* wurtzite AlN with B on 4.17% of the cation sites, (0001) film at -1% biaxial strain, one quasi-random Al46B2N48 cell, uniform polarization reversal through the layered hexagonal structure: r²SCAN+rVV10 (remark: not checked against measurements) ferroelectric switching barrier 498.8 meV per formula unit, ΔE between final and initial polarization states, E_final − E_initial, with dopants kept on their original sites 0.0 meV per formula unit